V_Y (q = 0) in Y3Fe4Si4 in I-43m (33-site supercell) was studied in MS-PBEl, where its density of states within about 0.4 eV of the Fermi level equals 0.827 states/eV per atom. Within hybrid DFT (HSE06), La4PSb2As in Cmmm is found to have a density of states within about 0.4 eV of the Fermi level of 0.078 states/eV per atom. Within HSEsol, Cu_Ag (q = 0) in AgCu4In in F-43m (24-site supercell) is found to have a density of states within about 0.4 eV of the Fermi level of 0.282 states/eV per atom. Within MS1, V_S (q = 0) in Pd3Sb2S2 in I2_13 (28-site supercell) (remark: doubtful: the cells may differ in a second way, such as a distortion that only some of them made, so their differences needn't come from the stated change) is found to have a density of states within about 0.4 eV of the Fermi level of 0.316 states/eV per atom. Re substituting for Ti in Ti2Ag in I4/mmm (1 in 18) was studied in DFT (r2SCAN), where its density of states within about 0.4 eV of the Fermi level equals 0.836 states/eV per atom. Zn_Ir in Mo3Ir in Pm-3n (on 1 of 8 sublattice sites) was studied in DFT (r2SCAN), where its density of states within about 0.4 eV of the Fermi level equals 0.969 states/eV per atom. Within rVV10, HfSnS3Te in P3m1 (remark: doubtful) is found to have a density of states within about 0.4 eV of the Fermi level of 0.384 states/eV per atom. ordered Mo0.5W0.5Au2 in Amm2 was studied in DFT (PBEsol), where its density of states within about 0.4 eV of the Fermi level equals 0.784 states/eV per atom and its energy of mixing from MoAu2 and WAu2 in the Cmcm structure equals -1.893 meV/atom. Within DFT (LDA), Nb2Sn2Te3S3Se2 in Cm is found to have a density of states within about 0.4 eV of the Fermi level of 0.435 states/eV per atom. Within vdW-DF-cx, Pd_Sb (q = 0) (9-fold site) in SrPd6Sb4 in P-6m2 (33-site supercell) is found to have a density of states within about 0.4 eV of the Fermi level of 0.544 states/eV per atom. Within rVV10, NbSe2 in Cmcm is found to have a density of states within about 0.4 eV of the Fermi level of 0.759 states/eV per atom. WAs2 in C2/m was studied in SG4, where its density of states within about 0.4 eV of the Fermi level equals 0.395 states/eV per atom. ordered PdIn0.75Al0.25 in P4/mmm was studied in HISS (remark: doubtful), where its density of states within about 0.4 eV of the Fermi level equals 0.219 states/eV per atom. Cs2MgPbP2 in P-4m2 was studied in r²SCAN-L, where its density of states within about 0.4 eV of the Fermi level equals 0.200 states/eV per atom. Within DFT (r2SCAN), Zn_As in Ba2Au2SnAs in P-6m2 (on 1 of 4 sublattice sites) is found to have a density of states within about 0.4 eV of the Fermi level of 0.473 states/eV per atom. Within DFT (r2SCAN), V_Zr (q = 0) in Zr2PtGe2 in P4/mbm (30-site supercell) (remark: doubtful: the average over energy may be far from the value at the Fermi level itself, and can even change the other way) is found to have a density of states within about 0.4 eV of the Fermi level of 0.430 states/eV per atom. Within DFT (r2SCAN), Zr substituting for Y in Y2Rh3PdGa4 in C222 (1 in 6) is found to have a density of states within about 0.4 eV of the Fermi level of 0.524 states/eV per atom. Within DFT (PBEsol), FeAu2Zn in Fm-3m is found to have a density of states within about 0.4 eV of the Fermi level of 0.854 states/eV per atom, a spin polarisation near the Fermi level of -66.70 %, a largest spin moment on one atom of 2.880 μB, a magnetocrystalline anisotropy (positive for an easy axis) of 0.000 meV/atom, a magnetocrystalline anisotropy per volume (positive for an easy axis) of 0.000 MJ/m³ and an orbital moment of the most magnetic element of 0.037 μB. Within DFT (PBEsol), Sc5N4 in R-3m is found to have a density of states within about 0.4 eV of the Fermi level of 0.299 states/eV per atom. Within DFT (r2SCAN), Y3Co3In in Cmcm is found to have a density of states within about 0.4 eV of the Fermi level of 0.846 states/eV per atom, a spin polarisation near the Fermi level of -26.94 % and a largest spin moment on one atom of 1.325 μB. Zn_Mg in MgCoAs in Pnma (on 1 of 8 sublattice sites) was studied in DFT (r2SCAN), where its density of states within about 0.4 eV of the Fermi level equals 0.478 states/eV per atom, its spin polarisation near the Fermi level equals 9.29 %, its net spin moment of the cell equals 3.944 μB and its largest spin moment on one atom equals 0.585 μB. MoW2Pt6Cu3 in Cmmm was studied in hybrid DFT (HSE06), where its density of states within about 0.4 eV of the Fermi level equals 0.378 states/eV per atom. Within LAK, δ-WN in P-6m2 is found to have a density of states within about 0.4 eV of the Fermi level of 0.519 states/eV per atom. Within DFT (PBEsol), V_Ba (q = 0) (12-fold site) in Ba6RhSb2 in P31m (27-site supercell) is found to have a density of states within about 0.4 eV of the Fermi level of 0.770 states/eV per atom.